Calculated properties

KBeB2N3 (Cmcm) by HSE06 hybrid DFT → formation energy -1.14 eV/atom